1. Hf₃Cu₄Ge₂ [P6̄2m, No. 189]: r2SCAN states at Fermi level with spin-orbit coupling 0.32 per eV per atom
2. C₁₄H₉IN₂ [P1̄, No. 2]: HSE06 calculated least direct gap 2.89 eV, calculated band gap with spin-orbit coupling 2.80 eV, calculated least direct gap with spin-orbit coupling 2.85 eV